Calculations on Ta$_{3}$WTe$_{2}$S$_{6}$ (No. 44) with r2SCAN+rVV10 yield a number of electrons in occupied 5d states per Ta atom of 4.0, a number of electrons in occupied 5d states per W atom of 4.8, an occupied W 5d band center relative to the Fermi level of -3.19 eV, a number of electrons in occupied 5s states per Te atom of 1.8, an occupied Te 5s band center relative to the Fermi level of -11.10 eV and a number of electrons in occupied 5p states per Te atom of 4.0. Calculations on NaYbS$_{2}$ (No. 166) with r²SCAN yield a number of electrons in occupied 5d states per Yb atom of 2.0, a number of electrons in occupied 4f states per Yb atom of 13.2, an occupied Yb 4f band center relative to the Fermi level of -1.74 eV, a number of electrons in occupied 3p states per S atom of 4.8 and an occupied S 3p band center relative to the Fermi level of -1.79 eV. With r²SCAN, we obtain for Rb$_{2}$CdSiO$_{4}$ (No. 20) a number of electrons in occupied 2p states per O atom of 5.3 and an occupied O 2p band centre relative to the VBM of -2.01 eV. Calculations on NbWMo (C2/m) with r²SCAN yield a number of electrons in occupied 4d states per Nb atom of 4.2, an occupied Nb 4d band center relative to the Fermi level of -2.32 eV, a number of electrons in occupied 5d states per W atom of 4.9, an occupied W 5d band center relative to the Fermi level of -2.45 eV, a number of electrons in occupied 4d states per Mo atom of 5.2 and an occupied Mo 4d band center relative to the Fermi level of -2.47 eV. Calculations on AgBiGe$_{2}$O$_{6}$ (No. 15) with r²SCAN yield a number of electrons in occupied 4d states per Ag atom of 9.9, an occupied Ag 4d band centre relative to the VBM of -1.65 eV, a number of electrons in occupied 6s states per Bi atom of 1.8, an occupied Bi 6s band centre relative to the VBM of -8.38 eV, a number of electrons in occupied 6p states per Bi atom of 1.2 and an occupied Bi 6p band centre relative to the VBM of -4.63 eV. Calculations on C$_{16}$H$_{19}$ClO$_{2}$S (No. 2) with r2SCAN+rVV10 yield a number of electrons in occupied 3p states per S atom of 2.7, an occupied S 3p band centre relative to the VBM of -4.87 eV, a number of electrons in occupied 3p states per Cl atom of 5.1 and an occupied Cl 3p band centre relative to the VBM of -3.49 eV. Calculations on YNi$_{3}$As$_{2}$ (No. 164) with r²SCAN yield a number of electrons in occupied 4p states per As atom of 3.9 and an occupied As 4p band center relative to the Fermi level of -4.76 eV. Calculations on K$_{2}$ZrBr$_{2}$Cl$_{4}$ (No. 12) with r2SCAN+rVV10 yield a number of electrons in occupied 3p states per K atom of 6.0, an occupied K 3p band centre relative to the VBM of -11.62 eV, a number of electrons in occupied 4d states per Zr atom of 2.4, a number of electrons in occupied 4p states per Br atom of 5.5, an occupied Br 4p band centre relative to the VBM of -0.88 eV and a number of electrons in occupied 3p states per Cl atom of 5.5. Calculations on CaMnIrSi2 (I-4m2) with r²SCAN yield a number of electrons in occupied 3d states per Mn atom of 5.8, an occupied Mn 3d band center relative to the Fermi level of -2.81 eV, a number of electrons in occupied 5d states per Ir atom of 8.2, an occupied Ir 5d band center relative to the Fermi level of -3.56 eV, a number of electrons in occupied 3p states per Si atom of 3.2 and an occupied Si 3p band center relative to the Fermi level of -3.69 eV. Calculations on KCeF4 (Pnma) with r2SCAN+U yield a number of electrons in occupied 3p states per K atom of 6.0, an occupied K 3p band centre relative to the VBM of -13.36 eV, a number of electrons in occupied 5d states per Ce atom of 0.9, an occupied Ce 5d band centre relative to the VBM of -6.15 eV, a number of electrons in occupied 4f states per Ce atom of 1.2 and an occupied Ce 4f band centre relative to the VBM of -0.34 eV. With r²SCAN, we obtain for Li$_{2}$CaThS$_{4}$ (No. 10) a number of electrons in occupied 6d states per Th atom of 2.3, a number of electrons in occupied 5f states per Th atom of 0.7, an occupied Th 5f band centre relative to the VBM of -1.10 eV, a number of electrons in occupied 3p states per S atom of 5.0 and an occupied S 3p band centre relative to the VBM of -1.49 eV. Calculations on C28H32NiP2S2 (P-1) with r2SCAN+rVV10 yield a number of electrons in occupied 3d states per Ni atom of 8.8, an occupied Ni 3d band centre relative to the VBM of -1.31 eV, a number of electrons in occupied 2p states per C atom of 3.2, a number of electrons in occupied 3p states per P atom of 2.9, a number of electrons in occupied 1s states per H atom of 0.7 and an occupied H 1s band centre relative to the VBM of -6.40 eV. With r²SCAN, we obtain for BaPt2In2 (I4/mmm) a number of electrons in occupied 5p states per Ba atom of 6.0, an occupied Ba 5p band center relative to the Fermi level of -13.46 eV, a number of electrons in occupied 5d states per Pt atom of 9.2, an occupied Pt 5d band center relative to the Fermi level of -3.07 eV, a number of electrons in occupied 5s states per In atom of 1.3 and an occupied In 5s band center relative to the Fermi level of -5.68 eV. Calculations on AgBO2 (C2/c) with r2SCAN+rVV10 yield a number of electrons in occupied 4d states per Ag atom of 9.8, an occupied Ag 4d band centre relative to the VBM of -2.43 eV, a number of electrons in occupied 2p states per B atom of 1.0, an occupied B 2p band centre relative to the VBM of -6.51 eV, a number of electrons in occupied 2p states per O atom of 4.9 and an occupied O 2p band centre relative to the VBM of -4.77 eV. With r2SCAN+rVV10, we obtain for C8H18N2O4 (C2/m) a number of electrons in occupied 2p states per C atom of 2.7, an occupied C 2p band centre relative to the VBM of -4.83 eV, a number of electrons in occupied 1s states per H atom of 0.6, an occupied H 1s band centre relative to the VBM of -5.15 eV, a number of electrons in occupied 2p states per O atom of 4.7 and an occupied O 2p band centre relative to the VBM of -2.44 eV. With r²SCAN, we obtain for AgZn$_{4}$Ga$_{2}$ (No. 1) a number of electrons in occupied 4p states per Ga atom of 2.8 and an occupied Ga 4p band center relative to the Fermi level of -3.59 eV. Calculations on Na$_{5}$GaO$_{4}$ (No. 61) with r²SCAN yield a number of electrons in occupied 4s states per Ga atom of 0.7, an occupied Ga 4s band centre relative to the VBM of -7.34 eV, a number of electrons in occupied 4p states per Ga atom of 0.9, an occupied Ga 4p band centre relative to the VBM of -2.17 eV, a number of electrons in occupied 2p states per O atom of 5.2 and an occupied O 2p band centre relative to the VBM of -0.94 eV. With r²SCAN, we obtain for Gd$_{2}$UO$_{6}$ (No. 71) a number of electrons in occupied 5f states per U atom of 2.4, an occupied U 5f band centre relative to the VBM of -2.01 eV, a number of electrons in occupied 2p states per O atom of 4.7 and an occupied O 2p band centre relative to the VBM of -2.28 eV. With r2SCAN+rVV10, we obtain for C$_{4}$H$_{8}$Cl$_{2}$NpO$_{3}$ (No. 15) a number of electrons in occupied 6d states per Np atom of 1.7, an occupied Np 6d band centre relative to the VBM of -3.53 eV, a number of electrons in occupied 5f states per Np atom of 3.8, an occupied Np 5f band centre relative to the VBM of -1.83 eV, a number of electrons in occupied 1s states per H atom of 0.7 and an occupied H 1s band centre relative to the VBM of -4.56 eV. Calculations on WF5 (C2/c) with r2SCAN+U+rVV10 yield a number of electrons in occupied 5d states per W atom of 2.9, an occupied W 5d band centre relative to the VBM of -5.51 eV, a number of electrons in occupied 2p states per F atom of 5.5 and an occupied F 2p band centre relative to the VBM of -4.93 eV. Calculations on La$_{2}$RhIrAs$_{2}$O$_{2}$ (No. 115) with r²SCAN yield a number of electrons in occupied 5d states per Ir atom of 7.8, an occupied Ir 5d band center relative to the Fermi level of -3.78 eV, a number of electrons in occupied 4s states per As atom of 1.6, an occupied As 4s band center relative to the Fermi level of -12.40 eV, a number of electrons in occupied 4p states per As atom of 3.5 and an occupied As 4p band center relative to the Fermi level of -4.70 eV. Calculations on Sc$_{2}$ZrCo$_{2}$ (No. 15) with r²SCAN yield a number of electrons in occupied 3d states per Sc atom of 1.8, an occupied Sc 3d band center relative to the Fermi level of -1.77 eV, a number of electrons in occupied 4d states per Zr atom of 3.4, an occupied Zr 4d band center relative to the Fermi level of -1.97 eV, a number of electrons in occupied 3d states per Co atom of 7.9 and an occupied Co 3d band center relative to the Fermi level of -1.94 eV. With r²SCAN, we obtain for La$_{2}$Ir$_{5}$Cu$_{5}$ (No. 47) a number of electrons in occupied 3d states per Cu atom of 9.6 and an occupied Cu 3d band center relative to the Fermi level of -3.21 eV. Calculations on Au8Sn3Bi3 (C2/m) with r²SCAN yield a number of electrons in occupied 6s states per Bi atom of 1.9, an occupied Bi 6s band center relative to the Fermi level of -11.09 eV, a number of electrons in occupied 6p states per Bi atom of 3.2 and an occupied Bi 6p band center relative to the Fermi level of -3.35 eV.